Computed values

Chevrel-phase Mo₆BiSe₈ / r2SCAN / real part of the dielectric function at 633 nm 15 / imaginary part of the dielectric constant at a wavelength of 633 nm 9.7
Ni₂CoSc₃ in P4/mmm, #123 / r2SCAN / real part of the dielectric function at 633 nm 0.92 / imaginary part of the dielectric constant at a wavelength of 633 nm 9.7
Ni₂Ge (dinickel germanide) in Pmmn, #59 / r2SCAN / real part of the dielectric function at 633 nm -6.1 / imaginary part of the dielectric constant at a wavelength of 633 nm 21
IrFeCr in P6̄m2, #187 / r2SCAN / real part of the dielectric function at 633 nm 9.3 / imaginary part of the dielectric constant at a wavelength of 633 nm 37
PtIrRh₂ in R3̄m, #166 / r2SCAN / real part of the dielectric function at 633 nm -32 / imaginary part of the dielectric constant at a wavelength of 633 nm 32
SnZn₄La₂Ge₃ in P4̄m2, #115 / r2SCAN / real part of the dielectric function at 633 nm -1.9 / imaginary part of the dielectric constant at a wavelength of 633 nm 27
Sr3Au4Zn2In2 in P-3m1 / r2SCAN / real part of the dielectric function at 633 nm -7.8 / imaginary part of the dielectric constant at a wavelength of 633 nm 14
Al₄RuCaSi₂ in P4/mmm, #123 / r2SCAN / real part of the dielectric function at 633 nm 2.8 / imaginary part of the dielectric constant at a wavelength of 633 nm 19